With DFT-PBEsol, we obtain for CuAu-I Al0.5In0.5As ((001) plane strained biaxially by -1.2%) an electron band mass of 0.05 m0.
With DFT-PBEsol, we obtain for ordered Zr0.5Ti0.5O2 (space group Cm) (+1.6% [010] uniaxial strain) (remark: doubtful) an electron band mass of 5.34 m0.
Calculations on arsenolite (As2O3) (space group Fd-3m) with DFT (LDA) yield an electron band mass of 0.74 m0.
With DFT-r2SCAN, we obtain for 4H-CSi ((11-20) plane strained biaxially by -1%) an electron band mass of 0.34 m0. Experimentally, unstrained CSi (4H, P63mc) has an electron mass of 0.36 m_e (300 K).
Calculations on R-phase BiFeO3 (biaxially strained by +2.25% in the (0001) plane, cell otherwise fixed) with DFT-r2SCAN yield an electron band mass of 4.44 m0.
With DFT (LDA), we obtain for rock-salt CsF (space group Fm-3m) an electron band mass of 0.57 m0.
Calculations on elpasolite BiF6KRb2 with DFT-PBE yield an electron band mass of 2.54 m0.
Calculations on ReO3-type O3W ((001) plane strained biaxially by -1%) with DFT-r2SCAN (remark: doubtful) yield an electron band mass of 0.26 m0. Experimentally, unstrained O3W (P21/c) has an electron mass of 0.9 m_e (298 K, approximate value).
With DFT-PBE, we obtain for Ba2O9SrTi3 (space group Pmm2) ([100]–[001] shear strain: +3%) (remark: doubtful: the cells may differ in a second way, such as a distortion that only some of them made, so their differences needn't come from the stated change) an electron band mass of 0.76 m0.
With DFT-PBE, we obtain for ordered Ba0.5Ca0.5TiO3 (space group Amm2) an electron band mass of 0.80 m0.
With PBE+D3(BJ), we obtain for GeO6Si2 (space group C2) (-2.4% [100] uniaxial strain) an electron band mass of 0.66 m0.
Calculations on a 2D sheet of SSeSn with PBEsol+SOC yield an electron band mass of 0.34 m0.